Task: estimate the HSE06@PBE result for a (100)-oriented surface of HfSnO₄ [No. 113] (9.7 Å film).
Answer: electron affinity 5.12 eV

Task: estimate the DFT-LDA result for a sheet of Hf2ZrSe6 [P-31m] (3 layers).
Answer: electron affinity 5.46 eV

Task: estimate the DFT (PBE) result for a (010)-oriented surface of monoclinic LiYO₂ (6.1 Å film).
Answer: electron affinity 1.71 eV

Task: estimate the optB88-vdW result for the (001) surface of orthorhombic CaCl2 [Pnnm] (10.3 Å film).
Answer: electron affinity 1.66 eV

Q: What does PBE+D3 give for an ultrathin sheet of In₂TeSe [No. 160] (3 layers) (remark: doubtful)?
A: The electron affinity is 4.70 eV.

Q: What does HSEsol give for a (11-20)-oriented surface of In₃PAs₂ [No. 156] (4.3 Å film)?
A: The electron affinity is 3.41 eV.

Q: What does DFT (PBEsol) give for a (11-20)-oriented surface of calcium nitride chloride (Ca₂NCl) [No. 166] (9.0 Å film)?
A: The electron affinity is 1.77 eV.

Q: What does DFT-LDA give for an ultrathin sheet of CdI2-type hafnium diselenide (1 layer)?
A: The electron affinity is 5.24 eV.

Task: estimate the r²SCAN+D3(BJ) result for a sheet of MgSn3O4 [Pmm2] (1 layer) (remark: doubtful).
Answer: electron affinity 2.63 eV

Task: estimate the DFT (PBEsol) result for the (100) surface of HfO2 [Pca21] (7.8 Å film).
Answer: electron affinity 3.18 eV
Experiment gives HfO2 (phase not stated) an electron affinity of 2.7 eV.

Q: What does DFT (PBE) give for the (100) surface of PdSeS [Pca21] (8.5 Å film)?
A: The electron affinity is 5.02 eV.

Q: What does DFT-LDA give for the (010) surface of In3AlGaN2As3 [Cm] (5.8 Å film)?
A: The electron affinity is 4.62 eV.